the mean of r2SCAN and BEEF-vdW predicts that chemisorbed oxygen on Hf(0001) with -2% lattice strain has an energy of adsorption of oxygen at 1/4 ML surface coverage of -6.16 eV, a ΔWF at 1/4 ML coverage of -0.27 eV, a frequency of the oxygen vibration normal to the surface at 1/4 ML coverage of 437 cm-1 and a swap energy of the two topmost layers of the oxygen-covered surface of 0.00 eV/atom.

r2SCAN (free layers: 2, layers: 4) predicts that oxygen on a monolayer of Re on Re on V(110) at +3% strain has an energy of adsorption of oxygen at 1/4 ML surface coverage of -3.94 eV and an incremental adsorption energy of O from 1/4 to 1/2 ML coverage of -3.20 eV.